Calculated properties

CoGe₂RuSr (#119), Ir_Co, 1 in every 5 substituted by r2SCAN → density of states within about 0.4 eV of the Fermi level 0.471 states/eV per atom